DFT results

* low-density amorphous InGaZnO<sub>4</sub> (5.53 g/cm³), Zn atom (bonded to 4 O; 3.46 Å from the defect) at interstitial H (charge -1; as a hydroxyl; nearest metals Zn at 2.4 Å, Zn at 2.4 Å, Ga at 2.5 Å, In at 2.9 Å and Ga at 2.9 Å): r²SCAN (remark: not checked against measurements; a learned potential made the glass; metals trap two of the electrons, and in HSE06 such forms are almost never as stable as charge +1; includes a lasting rearrangement of the glass; without the cell's charged background, about 0.2 eV higher per unit of positive charge; with the core hole its sign may differ) Zn 1s binding energy shift in the initial-state approximation, relative to the Zn mean in the pristine film -0.08 eV, ΔE<sub>B</sub>(Zn 1s, initial state) with respect to the same site in the defect-free cell 0.07 eV